First-principles data

Pt2Si2S3O3 (space group Cm) was studied in SCAN+rVV10 (remark: doubtful: the cell and its end members may not have kept one structure), where its ΔH_mix relative to PtSiS3 (C2/m) and PtSiO3 (C2/m) equals -0.176 meV per atom.